Calculated properties

compound, space group, system, theory, remark, result
a single Ge adatom on Ni(100), -, -, RPBE, -, distance to the nearest Ni atom (at the easiest hop's saddle) 2.28 Å; height above the clean surface's outermost atom (at the easiest hop's saddle) 1.88 Å; Bader charge (at the easiest hop's saddle) 0.26 e; magnitude of its Hirshfeld spin moment (at the easiest hop's saddle) 0.12 μB
WSe2 monolayer, -, "one impact of a neutral 50 eV Ar atom, normal incidence, aimed at a point 0.1 Å from the middle of the widest gap between the top atoms, trajectory passing 1.81 Å and 1.94 Å from two topmost Se atoms, slab at 0 K, at peak force on the projectile", r²SCAN+rVV10 on r²SCAN geometries, "not checked against measurements; one trajectory, not a mean", potential energy (relative to the slab at rest and the projectile far away) 14.75 eV
monoclinic HfO2, P2_1/c, "lanthanum-for-hafnium substitution adjacent to a tungsten-for-hafnium substitution (LaHf–WHf), charge -2, spin 3/2, about C1 symmetry, nucleus: Hf with 7 O at 2.04 to 2.23 Å, 3.35 Å from the atom with the most spin", hybrid DFT (HSE06), -, net spin on the atom (in its Voronoi cell) 0.007 electrons; net d spin on the atom (in its PAW sphere) 0.005 electrons
(101)-oriented α-cristobalite SiO2 with a single-silanol surface concentration of 4.9 × 10¹⁴ cm⁻², -, "Hf atom (in a molecule with no bond to the surface; bonded to 12 C) of intact adsorbed HfCp2Me2, at a coverage of 0.61/nm²", HSE06 ΔSCF on r²SCAN+rVV10 geometries, not checked against measurements; less sure for a transition metal in a compound, core-level Hf 4f7/2 binding-energy shift (relative to Hf bonded to 12 C in gaseous HfCp2Me2) -0.23 eV
Si dangling bond (backed by two Si and one Ge) with added OH near the interface of HfO2/SiO2 on Si0.5Ge0.5(001) strained to Si, -, "0.6 Å below interface 1 on the Si0.5Ge0.5 side, top SiO2/Si0.5Ge0.5(001) interface", hybrid DFT (HSE06), one site in one model; its depth differs with its charge, net spin moment (charge state 0) 0.00 μB
a-GaZnO (Ga:Zn = 1:2), -, "O atom (bonded to 2 Ga and 1 Zn; 3.84 Å from the defect) at interstitial H (charge +1; as a hydroxyl; nearest metals Zn at 2.3 Å, Zn at 2.4 Å, Ga at 2.5 Å, Zn at 2.8 Å and Zn at 3.0 Å)", DFT (r2SCAN), such values missed their lab check; a learned potential made the glass, quadrupole coupling C_Q of ¹⁷O 5.16 MHz; field-gradient asymmetry η 0.29
Ru_Ni substitutional defect at the (101) twin boundary of MnP-type NiSi, -, solute coverage 0.99 atoms/nm², r²SCAN + Landauer transport, this method missed its lab check on pure metals' clean boundaries; a lower structure may exist; the solute hardly binds there; the solute's site lies off the boundary plane; may not be converged, specific resistance added to the clean boundary's 0.39 fΩ m²; specific resistance 2.06 fΩ m²; mean electron reflection probability 56.3 %; Landauer conductance per area 0.2728 ×10¹⁵ S/m²
rutile TiO2, P42/mnm, "Ni on Ti's site, charge +1, spin 1/2, about C1 symmetry, nucleus: Ni with 6 O at 1.85 to 1.89 Å, part of the defect, 1.85 Å from the atom with the most spin", hybrid DFT (HSE06), not checked against measurements; this charge is never the stable one; the ground state is unsure, quadrupole coupling eQVzz/h of ⁶¹Ni -6.65 MHz; field-gradient asymmetry η 0.54
Al-for-Hf substitution in a monoclinic HfO2(010) stack with Mo(110) electrodes on both sides, -, "in m-HfO2, 5.5 Å from the outermost atomic plane of the electrode at interface 1, coordinated by 7 O, 9.4×10¹³ cm⁻²", hybrid DFT (HSE06), one site in one model; a hybrid's energy for a metal is a doubtful reference; not checked against measurements, formation energy at the electrode's Fermi level (against fcc Al and hcp Hf) 2.03 eV
a-GaZnO (Ga:Zn = 5:1), -, "Ga atom (with a share of the trapped electrons; neighbours O at 1.90, 1.91, 1.97 and 2.34 Å; nearest metal Ga at 2.65 Å; 1.53 Å from the defect) at an O vacancy (charge 0; the missing O was bonded to 3 Ga; nearest metals Ga at 1.5 Å, Ga at 1.6 Å, Ga at 2.2 Å, Ga at 3.1 Å and Zn at 3.5 Å)", HSE06 ΔSCF on r²SCAN geometries, not checked against measurements; a learned potential made the glass, core-level Ga 2p binding-energy shift (relative to its element's mean in the defect-free film) -0.30 eV
"aqueous oxidation of the Ge-Ge bond of GeH-Ge at a corner of a ten-atom cage cut from germanium and capped with H, as on a (111) face (a cluster model of germanium) by H2O2", -, "3 extra explicit waters, c(etchant) = 1 mol/L, oxidation in one step", ωB97M-V/SMD//B3LYP-D4, this method missed its lab check, Gibbs energy of the reactant complex relative to the separated reactants (25 °C) 24.6 kJ/mol; Gibbs energy of the product complex relative to the separated reactants (25 °C) -314.2 kJ/mol
zinc-blende GaAs, F-43m, "interstitial W, charge +3, spin 3/2, about Td symmetry, nucleus: Ga with 4 As at 2.43 to 2.51 Å, 4.73 Å from the atom with the most spin, mean of 12 alike", r²SCAN on HSE06 geometries, the isotropic part lacks core polarization; in a test radical the isotropic part was over 25% off the all-electron value, isotropic ⁶⁹Ga hyperfine coupling a 3.65 MHz; axial ⁶⁹Ga hyperfine coupling b (A∥ = a + 2b) 0.50 MHz
Ru, P63/mmc, "randomly placed Ta atoms on Ru sites, 12.0 per 100 lattice sites", DFT (PBEsol), -, typical distance from Ta to the nearest Ta 2.83 Å; typical distance from Ta to the nearest Ru 2.61 Å; typical distance from Ru to the nearest Ru 2.62 Å
gas-phase conversion of Al(CH3)2Cl to Al(CH3)BrCl via protonolysis by HBr with release of CH4, -, -, r²SCAN-D4//ωB97X-D3(BJ), the same calculation in ωB97M-V missed its lab check on activation energies, "activation enthalpy at 298 K (from separated reactants, singlet path) -12.7 kJ/mol"
cubic In2O3, -, "scandium-for-indium substitution (ScIn), 1 × 10²⁰ cm⁻³ defects in the +2 charge state on C2 indium sites, excluding phonon scattering by free carriers", HSE06 (partly with r²SCAN force constants) + T-matrix and Boltzmann transport, the same calculation in r2SCAN missed its lab check on dopants that give free carriers; the defect's scattering is probably a little low, mean phonon-defect scattering rate (0.5 THz) 0.037 ns⁻¹; mean phonon-defect scattering rate (1 THz) 0.56 ns⁻¹; mean phonon-defect scattering rate (1.5 THz) 2.7 ns⁻¹; mean phonon-defect scattering rate (2 THz) 8.5 ns⁻¹; mean phonon-defect scattering rate (3 THz) 73 ns⁻¹; mean phonon-defect scattering rate (4 THz) 82 ns⁻¹
gas-phase exchange Pt(CH3)2(cod) + SiH2Cl2 = PtH(CH3)(cod) + SiHCl2CH3, -, "cod: 1,5-cyclooctadiene", ωB97M-V//ωB97X-D3(BJ), "not checked against measurements; part of the path wasn't followed, so the barrier may be higher", "transition-state enthalpy at 298 K (relative to the separated reactants, singlet path, step 1 of 2) 44.5 kJ/mol"
the reaction Cu(hfac)(cod)(g) + SiH4(g) → Cu(s) + SiH3OC(CF3)(CHC(CF3)(O))(g) + cod(g) + 1/2 H2(g), -, "cod: 1,5-cyclooctadiene, hfac: hexafluoroacetylacetonate", rev-vdW-DF2, "this method missed its lab check, putting depositions too far uphill", electronic reaction energy -0.24 eV; reaction free energy with each gas at 1 bar (200 °C) -0.73 eV; reaction free energy with each gas at 1 bar (300 °C) -0.84 eV; reaction free energy with each gas at 1 bar (400 °C) -0.94 eV
hydrogenated amorphous silicon carbon nitride (SiCN:H) with 21 at.% H (model composition Si46N32C26H28), -, "reaction Si-N + H2 → Si-H + H-N of one molecule with one Si-N bond, product, from one representative scissile bond (1.79 Å) with the attacked Si centre bound to 4 N and the leaving-group N bound to 3 Si at 115° and 124° to the scissile bond", r²SCAN+rVV10, the glass is a bond-switching model, Bader charge of the attacked Si 2.95 e; Bader charge of the leaving N -1.94 e; Bader charge of the molecule's attacking H -0.68 e; Bader charge of the transferred H 0.40 e
a-InGaO (In:Ga = 1:1), -, "In atom (bonded to 5 O and 1 H; to 5 O without the defect; 2.14 Å from the defect) at an O vacancy holding one H (charge -1; as H on metal; the missing O was bonded to 3 In and 1 Ga; nearest metals Ga at 1.9 Å, In at 2.4 Å, In at 2.6 Å, In at 2.7 Å and In at 3.1 Å)", DFT (r2SCAN), "not checked against measurements; a learned potential made the glass; it may ionize in a larger cell; metals trap two of the electrons, and in HSE06 such forms are almost never as stable as charge +1; includes a lasting rearrangement of the glass; without the cell's charged background, about 0.2 eV higher per unit of positive charge; with the core hole its sign may differ", initial-state In 1s binding-energy shift (relative to its element's mean in the defect-free film) 0.43 eV; initial-state In 1s binding-energy shift (relative to the same atom without the defect) 0.37 eV
4H-SiC, -, "phosphorus-for-silicon substitution adjacent to a vacancy on the silicon sublattice (PSi–VSi), 4H polytype, charge -2, C1 but nearly Cs symmetry, further mode above the host's phonon bands: the 2nd highest of 2, largest on a C with 3 Si as neighbours", DFT (r2SCAN), -, harmonic wavenumber 986 cm-1
NiSi2, Fm-3m, "interstitial N, under 1 bar each of NH3 and H2, if no compound forms", DFT (r2SCAN), not checked against measurements, log10 of the solubility in N atoms per host atom (100 °C) -27.8; log10 of the solubility in N atoms per host atom (400 °C) -14.5; log10 of the solubility in N atoms per host atom (800 °C) -8.1
substitutional Ni on the W site with an adjacent H adatom in freestanding single-layer 2H-WS2, -, -, rev-vdW-DF2, not checked against measurements, "formation energy when neutral (from fcc Ni, H2 gas and bcc W) 4.01 eV"
an O vacancy in amorphous In-Ga-Sn oxide (In:Ga:Sn = 4:1:1), -, mean over sites, DD-PBE0 + transition-state theory with r²SCAN prefactors, a learned potential made the glass; not checked against measurements; only 6 of 24 sites gave a value; in r2SCAN it would probably ionise first at most sites; a larger cell would probably lower r2SCAN's barrier at some sites, "log10 of the lowest-barrier hop's rate per second (charge 0, the vacancy moves, at 100 °C) -10.1; log10 of the lowest-barrier hop's rate per second (charge 0, the vacancy moves, at 250 °C) -3.5; log10 of the lowest-barrier hop's rate per second (charge 0, the vacancy moves, at 400 °C) 0.2"
"diamond(100)-(2×1), with one H on each dimer atom", -, "etch step (*C)2(*CH)CH + CH3(g) → (*C)2(*CH)C• + CH4(g) (CH3• taking H), A_cell = 1.01 nm²", rev-vdW-DF2//r²SCAN+rVV10, r2SCAN+rVV10 missed its lab check on barriers; semilocal DFT tends to lower or remove radicals' barriers, activation barrier (from the adsorbed state) 0.30 eV; transition-state energy (relative to the separated reactants) 0.18 eV; reverse barrier (from the adsorbed products) 0.46 eV